At the RPBE level, F interstitial at the coincidence-site-lattice interface between NiAl(110) and O-terminated α-SiO2(0001) (quartz) (one solute atom per 1.74 nm², matched at 15:8 surface cells, rotated by 30°, SiO2 strained by 2.9% and 0.8%) (remark: not checked against measurements; an idealized interface, with no sites tried inside the SiO2; the partner has distorted) shows an E_seg,min (bulk interstitial reference in NiAl, negative = bound) of -3.82 eV.

At the DFT-PBEsol level, B interstitial solute at the Sigma 3 (111) symmetric tilt grain boundary with [1-10] tilt axis in CsCl-type NiAl (one solute atom per 0.57 nm²) (remark: not checked against measurements) shows an E_seg,min (bulk interstitial reference in NiAl, negative = bound) of -1.46 eV.

At the RPBE level, interstitial C at the NiAl(110)/Si-terminated 3C-SiC(111) interface (one solute atom per 1.16 nm², matched at 10:14 surface cells, rotated by 10.9°, SiC strained by 1.4% and -0.6%) (remark: not checked against measurements; an idealized interface, with no sites tried inside the SiC) shows an E_seg,min (bulk interstitial reference in NiAl, negative = bound) of -1.96 eV.

At the DFT-PBEsol level, an interstitial H atom at the coincidence interface formed by the NiAl(110) and Ru(0001) surfaces (one solute atom per 0.93 nm², matched at 8:15 surface cells, rotated by 30°, Ru strained by -0.2% and -2.2%) (remark: not checked against measurements; an idealized interface, with no sites tried inside the Ru) shows an E_seg,min (bulk interstitial reference in NiAl, negative = bound) of -0.62 eV.